orthorhombic Ti3GeN [Cmcm]; r2SCAN meta-GGA; product λ⟨ω²⟩ of EPC constant and mean square phonon frequency in r2SCAN, with any SOC correction 364 meV²; ω_log (r2SCAN, with any SOC correction) 27.7 meV
orthorhombic Sc4CS2 [Cmmm]; r2SCAN meta-GGA; product λ⟨ω²⟩ of EPC constant and mean square phonon frequency in r2SCAN, with any SOC correction 306 meV²; ω_log (r2SCAN, with any SOC correction) 28.3 meV
rhombohedral Pd4Ga3Ge [R3]; r2SCAN meta-GGA; product λ⟨ω²⟩ of EPC constant and mean square phonon frequency in r2SCAN, with any SOC correction 56 meV²; ω_log (r2SCAN, with any SOC correction) 13.2 meV
hexagonal YTiB4 [P6/mmm]; r2SCAN meta-GGA; product λ⟨ω²⟩ of EPC constant and mean square phonon frequency in r2SCAN, with any SOC correction 813 meV²; ω_log (r2SCAN, with any SOC correction) 44.8 meV
hexagonal Ti2GaN [P63/mmc]; r2SCAN meta-GGA; product λ⟨ω²⟩ of EPC constant and mean square phonon frequency in r2SCAN, with any SOC correction 414 meV²; ω_log (r2SCAN, with any SOC correction) 28.4 meV
tetragonal Sc5SiSe4 [I4/m]; r2SCAN meta-GGA; product λ⟨ω²⟩ of EPC constant and mean square phonon frequency in r2SCAN, with any SOC correction 174 meV²; ω_log (r2SCAN, with any SOC correction) 19.7 meV; J_d (clean limit) 0.00 MA/cm²
trigonal CaY2Te3 [P-3m1]; Eliashberg theory (on r2SCAN's linear response, with PBEsol's spin-orbit correction); product λ⟨ω²⟩ of EPC constant and mean square phonon frequency in r2SCAN, with any SOC correction 67 meV²; ω_log (r2SCAN, with any SOC correction) 9.0 meV
Ti2Ga3Al [Cmmm]; r2SCAN meta-GGA; product λ⟨ω²⟩ of EPC constant and mean square phonon frequency in r2SCAN, with any SOC correction 157 meV²; logarithmically averaged phonon energy ħω_log 22.9 meV